Computed values

Within r2SCAN meta-GGA, Si2Ti (Cmcm) (C49 structure, axes a < c < b, uniaxial tension along [100], other stresses relaxed) is found to have an interatomic distance for the most elongated Si–Si neighbor pair under 0% tensile strain of 2.507 Å, an interatomic distance for the most elongated Si–Si neighbor pair under 1% tensile strain of 2.516 Å, an interatomic distance for the most elongated Si–Si neighbor pair under 2.5% tensile strain of 2.530 Å, an interatomic distance for the most elongated Si–Si neighbor pair under 5% tensile strain of 2.554 Å, an interatomic distance for the most elongated Si–Si neighbor pair under 7.5% tensile strain of 2.578 Å and an interatomic distance for the most elongated Si–Si neighbor pair under 10% tensile strain of 2.603 Å.

PdSi (Pnma) (MnP-type, b < a < c, uniaxial tension along [010], all other stress components relaxed) was studied in r2SCAN meta-GGA, where its interatomic distance for the most elongated Si–Si neighbor pair under 0% tensile strain equals 2.762 Å, its interatomic distance for the most elongated Si–Si neighbor pair under 1% tensile strain equals 2.773 Å, its interatomic distance for the most elongated Si–Si neighbor pair under 2.5% tensile strain equals 2.790 Å, its interatomic distance for the most elongated Si–Si neighbor pair under 5% tensile strain equals 2.821 Å, its interatomic distance for the most elongated Si–Si neighbor pair under 7.5% tensile strain equals 2.857 Å and its interatomic distance for the most elongated Si–Si neighbor pair under 10% tensile strain equals 2.900 Å.